[RPBE on rescaled r²SCAN geometries] Ru in P63/mmc, Al-Cl pair (Al on Ru's site and Cl off-centre on a vacant Ru site), 96-site supercell, 2.88 Å apart, on lattice sites 2.71 Å apart, sharing 1 host neighbour, Cl beside 3 Ru (remark: the same calculation in r2SCAN missed its lab check on indium's pairs in Cu and Ag; may include binding to the vacancy beside Cl; the interaction reaches far, so further shells and periodic images may matter): binding energy (positive if they attract) = 0.141 eV
[RPBE on rescaled r²SCAN geometries] copper in Fm3̄m, no. 225, Ir_Cu-C_i pair, 108-site supercell, pair separation 4.08 Å, 1 common host neighbor, C coordinated by 6 Cu (remark: not checked against measurements; may not be converged with the k-mesh): binding energy (positive if they attract) = 0.016 eV
[PBEsol on rescaled r²SCAN geometries] molybdenum in Im3̄m, no. 229, W_Mo-C_i pair, 108-site supercell, pair separation 1.96 Å, 4 common host neighbors, C coordinated by 5 Mo (remark: not checked against measurements): binding energy (positive if they attract) = -0.096 eV